Computed values

rubidium hexahydroxostannate (#148) by r²SCAN+rVV10 -> Raman efficiency of the most intense line above 50 cm⁻¹ 162.5 10⁻⁹ per cm and steradian, differential Raman cross-section per unit volume summed over all non-LO lines above 50 cm⁻¹ 481.4 10⁻⁹ per cm and steradian, strongest-peak-to-total Raman area ratio A_peak/A_total 34 %, highest Γ-point phonon frequency without LO–TO splitting 3549 cm^-1